Calculations on an adsorbed niobium cluster of 4 atoms on clean GaN(10-10) (lowest-energy structure found, unreacted with the surface) with r2SCAN+rVV10 (remark: this method missed its lab check; the flat form isn't level) yield an energy per atom relative to the bulk metal of 1.51 eV and a binding energy per atom against free atoms (positive if bound) of 5.25 eV.